DFT results

Task: estimate the GGA-PBE result for Ti2HfBa3O9 [Pmm2] (+1.6% (001) biaxial strain).
Answer: total energy per atom referenced to zero strain 6.140 meV/atom and avg. in-plane stress (+ = tension) 4.559 GPa